GGA-PBEsol predicts that Ti4Zr [I4/m] has a density of electronic states g(E) within roughly 0.2 eV on either side of the Fermi level of 1.457 states/eV per atom, a polycrystalline shear modulus in the Voigt-Reuss-Hill approximation of 36.37 GPa, a VRH Young's modulus of 98.18 GPa, an elastic stiffness c11 of 150.2 GPa, an elastic stiffness c12 of 78.07 GPa and an elastic stiffness c13 of 97.75 GPa.
GGA-PBEsol predicts that Cd4S3O [Cm] (remark: doubtful: the gap is so narrow that the bands may be inverted) has a conduction-band effective mass of 0.05 m_e.
r²SCAN predicts that Mg2Ga2O5 [R3m] has a formation enthalpy of -2.39 eV per atom.
HSE gives PbZnS2 [Pmn2_1] a calculated smallest valence-to-conduction band gap at the same k-point of 2.893 eV.